{"formula": "MoMn2B4(011) surface", "sg": "Immm, orthorhombic", "case": "terminated by half a layer of Mo over Mn", "xc": "r2SCAN", "Mn magnetic moment (topmost sites, within atomic spheres) [μB]": 3.38}